Calculated properties

| Compound | System | Method | Remark | Reaction threshold energy from thermochemistry at 0 K [eV] |
|---|---|---|---|---|
| gas-phase electron-impact dissociative ionization ZrF₃Cl + e⁻ → F⁺ + ZrF₂Cl + 2e⁻ | - | PBE0-D3(BJ)//ωB97X-D3(BJ) | not checked against measurements | 23.93 |
| gas-phase dissociative ionization e⁻ + W(tBu)Cl5 → W(tBu)Cl4⁺ + Cl + 2 e⁻ | - | PBE0-D3(BJ)//ωB97X-D3(BJ) | not checked against measurements; a ground state's spin is unsure | 9.75 |
| the gas-phase dissociative electron attachment e⁻ + RuMe(CO) → RuMe⁻ + CO | - | ωB97M-V//ωB97X-D3(BJ) | not checked against measurements; spin-contaminated | 1.15 |
| the gas-phase dissociative electron attachment e⁻ + CuCl(N2) → Cu(N2) + Cl⁻ | - | ωB97M-V//ωB97X-D3(BJ) | not checked against measurements; a ligand is only loosely held, with no true bond | 1.16 |
| gas-phase dissociative electron attachment e⁻ + YMeCl2 → YMeCl⁻ + Cl | - | PBE0-D3(BJ)//ωB97X-D3(BJ) | not checked against measurements | 4.20 |
| the gas-phase dissociative ionization e⁻ + AlH(nBu) → Al(nBu) + H⁺ + 2 e⁻ | - | PBE0-D3(BJ)//ωB97X-D3(BJ) | not checked against measurements | 15.73 |
| the gas-phase dissociative electron attachment e⁻ + FSO3H → OSFO2⁻ + H | parent molecule: fluorosulfonic acid | ωB97M-V//ωB97X-D3(BJ) | not checked against measurements | -0.52 |
| gas-phase dissociative ionization e⁻ + MoO(NMe2)2 → Mo(NMe2)2 + O⁺ + 2 e⁻ | - | r²SCAN-D4//ωB97X-D3(BJ) | not checked against measurements | 20.48 |
| electron-induced dipolar dissociation of gaseous SOF₄ into O⁻ and SF₄⁺ | - | CCSD(T)//ωB97X-D3(BJ) | not checked against measurements | 14.08 |
| gas-phase dissociative electron attachment e⁻ + ZrF4(PMe3) → ZrF3(PMe3)⁻ + F | - | ωB97M-V//ωB97X-D3(BJ) | not checked against measurements; a ground state's spin is unsure | 6.41 |
| the gas-phase ion-pair formation e⁻ + Nb(NtBu)Cl2 → Nb(NtBu)Cl⁺ + Cl⁻ + e⁻ | - | r²SCAN-D4//ωB97X-D3(BJ) | not checked against measurements | 8.19 |
| gas-phase electron-impact dissociative ionization Mg(SiH₃)Cl + e⁻ → Cl⁺ + Mg(SiH₃) + 2e⁻ | - | B2GP-PLYP-D3(BJ)//ωB97X-D3(BJ) | not checked against measurements | 17.67 |